Simulation summary

Calculations on a complex of a substitutional Au impurity and an O interstitial defect (Au_Si–O_i) in diamond cubic elemental silicon (charge +1, Cs symmetry, local vibrational mode: the highest of 2, an asymmetric Si-O-Si stretch) with DFT (r2SCAN) yield a fractional contribution of the defect's oxygen atom to the kinetic energy of the mode of 0.80, a fractional contribution to the mode kinetic energy from a Si neighbour 1.62 Å away from the O of the defect of 0.11, a fractional contribution to the mode kinetic energy from a Si neighbour 1.64 Å away from the O of the defect of 0.09 and a displacement angle θ relative to ⟨111⟩ (defect O) of 3 °. Calculations on a Ga vacancy near the interface of amorphous Al2O3 on amorphous InGaZnO4 (0.4 Å into the amorphous InGaZnO4 from interface 1) with DFT (r2SCAN) (remark: one site in one model; the glass itself may hold the carrier; includes a wider rearrangement of the stack; the same calculation in HSE06 missed its lab check) yield a thermodynamic transition level ε(+1/-1) relative to the valence band maximum of amorphous InGaZnO4 of 1.09 eV, a thermodynamic transition level ε(+1/-3) relative to the valence band maximum of amorphous InGaZnO4 of 1.06 eV and a thermodynamic transition level ε(-1/-3) relative to the valence band maximum of amorphous InGaZnO4 of 1.02 eV. With rev-vdW-DF2, we obtain for Cl atom transfer from adsorbed SiCl2F to the Si-terminated NbSi2(10-12) surface, leaving SiClF* (remark: this method missed its lab check) an energy barrier for the surface reaction from the adsorbed initial state of 0.13 eV. With rev-vdW-DF2, we obtain for the band of the symmetric Si-O stretch of O bonded to C and Si (mixed with the skeletal bend at Si bonded to C and three O; one mode per cell) at the reacting site after the step O-H* + Si(nPr)(OMe)3 → O-Si(nPr)(OMe)2* + MeOH on α-cristobalite SiO2(101) surface with 4.9 single silanol groups per nm² (slab model with a cell area of 1.6 nm²) (remark: the product may have lower forms) a mean bond length ⟨r⟩ of the stretching bonds of 1.659 angstrom. With r²SCAN on r²SCAN+rVV10 geometries, we obtain for the reaction Si-O + HF → Si-F + H-O of one molecule with one Si-O bond in amorphous phosphosilicate with a 1:8 phosphorus-to-silicon atom ratio (represented by Si32P4O74) (site selected for a low-lying product state, Si–O distance 1.63 Å, first shell of 4 O for the attacked Si and 2 Si for the leaving O, Si–O–Si = 156°) (remark: not checked against measurements; the glass is a bond-switching model) a relative energy ΔE of the reactant complex (free gas + empty glass = 0) of 0.09 eV. With HSE06 on r²SCAN geometries, we obtain for an O atom (bonded to 1 Ga and 2 Zn at 1.79 to 1.95 Å) in melt-quenched amorphous InGaZnO4 (quench rate 270 K/ps) (non-defective cell, melt-quench realization 7) (remark: such values missed their lab check; a learned potential made the glass) a C_Q(¹⁷O) of 5.40 MHz. With RPBE on r²SCAN+rVV10 geometries, we obtain for a shorted capacitor of polar (Pca21) Hf0.5Zr0.5O2 (001) between Si-ended CoSi2(001) electrodes (8 cation planes thick, ordered alloy, fluorite-type CoSi2 strained to fit the film, abrupt single-domain model, polarization counted from cubic fluorite, with 1 O removed for each outermost cation at its top interface, polarized toward the top interface) (remark: not checked against measurements; the electrode is strained by up to 5.1%) a change in electron barrier height at the top interface relative to the stoichiometric interface of -0.94 eV. With PBE0-D3(BJ)//ωB97X-D3(BJ), we obtain for gaseous SbH2(NHMe) (name: dihydrido(methylamido)antimony) (remark: not checked against measurements) a vertical ionization energy of 8.74 eV and a first adiabatic ionization energy of 7.91 eV.